Formula & Symmetry & Case & Functional & Remark & Result \\
\hline
Si$_2$N$_2$O(110) (Cmc2$_1$) on an AlInN$_2$(010) (Pmc2$_1$) [wurtzite (10-10)] substrate & - & - & r2SCAN+rVV10 with HSE06 band edges & - & valence offset (film less substrate) -1.21 eV; conduction offset (film less substrate) 2.93 eV \\
Fm-3m TiN(100) on Cmc21 BaZnF4(010) & - & - & r2SCAN+rVV10 & this method failed a lab check: work of separation & work of separation 0.467 J/m² \\
Sc6Tl2O & Fm-3m & - & r2SCAN & - & magnetic moment 0.44 μB/atom \\
BiOI(001) (P4/nmm) on a LaSF(001) (P4/nmm) substrate & - & - & r2SCAN+rVV10 with HSE06 band edges & - & valence offset (film less substrate) -0.557 eV; conduction offset (film less substrate) -0.899 eV \\
PdCoO$_2$(01$\bar{1}$2) (R$\bar{3}$m)/SnO$_2$(110) (P4$_2$/mnm) stack, lattice match 2 & - & - & r2SCAN+rVV10 & - & shortest distance across 1.85 Å; interface dipole -1.16 eV \\
LaOBr(001) (P4/nmm) on a Sb$_2$Se$_3$(100) (Pnma) substrate & - & - & r2SCAN+rVV10 with HSE06 band edges & - & valence offset (film less substrate) -2.17 eV; conduction offset (film less substrate) 1.52 eV \\
SrF$_2$(110) (Fm$\bar{3}$m) on a MoO$_3$(100) (Pnma) substrate, lattice match 2 & - & - & r2SCAN+rVV10 with HSE06 band edges & - & valence offset (film less substrate) 1.11 eV; conduction offset (film less substrate) 6.98 eV \\
NaI(100) (Fm$\bar{3}$m)/GaN(10$\bar{1}$0) (P6$_3$mc) stack & - & - & r2SCAN+rVV10 & - & work of separation 0.438 J/m²; shortest distance across 2.41 Å; interface dipole -0.421 eV \\
Cd(0001) (P6$_3$/mmc)/C(111) (Fd$\bar{3}$m), lattice match 3 & - & - & r2SCAN+rVV10 with HSE06 band edges & this method failed a lab check: a barrier's change between two metals on one substrate & electron barrier 4.12 eV; hole barrier 1.18 eV \\
MnFe$_5$Rh$_2$ & No. 224 & - & r2SCAN & - & bulk modulus 156 GPa \\
Lu on GaP(110) & - & - & r2SCAN & - & interface energy -2.74 J/m² \\
Hf in contact with BP(001) & - & - & r2SCAN with HSE06 band edges & this method failed a lab check: a barrier's change between two contacts on one III–V crystal; this method failed a lab check: a barrier's change between two nitrides or other such compounds on Si or Ge & electron barrier 0.565 eV; hole barrier 1.38 eV \\
RuO$_2$(100) (P4$_2$/mnm)/Ni(110) (Fm$\bar{3}$m) stack & - & - & r2SCAN+rVV10 & - & work of separation 2.70 J/m²; shortest distance across 1.85 Å; contact potential 1.51 eV \\
ZnV$_2$O$_6$(001) (C2/m) on a TlInSe$_2$(110) (I4/mcm) substrate & - & - & r2SCAN+rVV10 with HSE06 band edges & - & valence offset (film less substrate) -2.50 eV; conduction offset (film less substrate) 0.133 eV \\
Nb$_5$N$_6$(0001) (P6$_3$/mcm)/SrSe(100) (Fm$\bar{3}$m) stack & - & - & r2SCAN+rVV10 & - & shortest distance across 2.59 Å; interface dipole 1.41 eV \\
AlF$_3$(0001) (R$\bar{3}$c) on a TeO$_3$(0001) (R$\bar{3}$c) substrate, lattice match 3 & - & - & r2SCAN+rVV10 with HSE06 band edges & - & valence offset (film less substrate) -1.91 eV; conduction offset (film less substrate) 5.69 eV \\
I4/mmm Ca4Sb2O(001) on Pm-3m Ca3BiN(110) & - & - & r2SCAN+rVV10 with HSE06 band edges & - & valence offset (film less substrate) -1.41 eV; conduction offset (film less substrate) -0.752 eV \\
Ti$_3$GaC & No. 63 & - & r2SCAN & - & volume 14.1 Å³/atom \\
YHf$_7$TaAl$_3$ & No. 99 & - & r2SCAN & - & volume 20.5 Å³/atom \\
1L-GaSe in contact with VS$_2$ & - & - & r2SCAN+rVV10 & - & unrelaxed work of separation 0.261 J/m²; spacing 3.38 Å; work function of the contact 5.68 eV; change of vacuum level on adding the sheet -0.335 eV \\
CaS(100) (Fm$\bar{3}$m)/CdP$_2$(100) (Pna2$_1$) stack & - & - & r2SCAN+rVV10 & - & work of separation 0.470 J/m²; shortest distance across 2.74 Å; interface dipole -0.720 eV \\
Fm-3m BaF2(110) on Fm-3m RbH(100) & - & - & r2SCAN+rVV10 & - & work of separation 0.513 J/m²; shortest distance across 2.78 Å; interface dipole -0.0337 eV \\
Pnma Mg2SiO4(010) on P2/c ScTaO4(010) & - & - & r2SCAN+rVV10 with HSE06 band edges & - & valence offset (film less substrate) 0.207 eV; conduction offset (film less substrate) 1.20 eV \\
Er$_2$RuIr & No. 225 & (331)-oriented surface & r2SCAN & - & work function 3.59 eV \\